Simulation summary

Crystal  Symmetry  System  Method  Remark  net spin moment [μ_B/atom]
MnFe6Al5  Cmmm  (010) surface, 12.0 Å film  SCAN+rVV10  doubtful  0.75
GdZnAsO  P4/nmm  (100) slab, 7.9 Å slab  LDA+U  -  1.75
MgFeIr$_{2}$  Fm$\bar{3}$m  (110) slab, 8.5 Å slab  PBEsol  -  0.82
CoRu$_{3}$Ag$_{6}$Cu$_{6}$  Pm  -  HSE12  -  0.43
UIrAl  P-62m  (10-10) surface, 17.7 Å film  r2SCAN  -  0.74
IrCo$_{6}$Ni$_{5}$  Immm  (001) slab, 15.7 Å slab  LDA  -  1.17
TlNiGaF$_{6}$  P312  (11$\bar{2}$0) slab, 10.4 Å slab  SOGGA  -  0.22
CoNi$_{2}$  C2/c  (110) slab, 10.6 Å slab  GAM  -  1.08